[HSE06 on r²SCAN geometries] amorphous gallium-zinc oxide (5:1 Ga:Zn), O atom (bonded to 3 Ga at 1.85 to 1.89 Å) (the 4th highest in coupling of 4 such), quenched sample no. 8, free of defects (remark: such values missed their lab check; a learned potential made the glass): quadrupole coupling C_Q of ¹⁷O = 4.33 MHz
[LAK on r²SCAN geometries] amorphous indium-gallium oxide (2:1 In:Ga), O atom (bonded to 3 In and 1 Ga; 3.68 Å from the defect) at interstitial H (charge -1; as a hydroxyl; nearest metals Ga at 2.4 Å, In at 2.5 Å, In at 2.7 Å, In at 2.9 Å and In at 3.0 Å) (remark: such values missed their lab check; a learned potential made the glass; the structure isn't a minimum in HSE06; it may ionize in a larger cell; metals trap two of the electrons, and in HSE06 such forms are almost never as stable as charge +1): quadrupole coupling C_Q of ¹⁷O = 1.88 MHz
[HSE06 on r²SCAN geometries] Ga2O3 in the amorphous phase, O atom (bonded to 3 Ga; 3.06 Å from the defect) at an O vacancy (charge 0; the missing O was bonded to 3 Ga; nearest metals Ga at 1.6 Å, Ga at 1.8 Å, Ga at 2.1 Å, Ga at 3.1 Å and Ga at 3.3 Å) (remark: such values missed their lab check; a learned potential made the glass): quadrupole coupling C_Q of ¹⁷O = 5.04 MHz
[HSE06 on r²SCAN geometries] amorphous indium-zinc oxide (5:1 In:Zn), O atom (bonded to 4 In at 2.12 to 2.39 Å), quenched sample no. 6, free of defects (remark: such values missed their lab check; a learned potential made the glass): quadrupole coupling C_Q of ¹⁷O = 2.20 MHz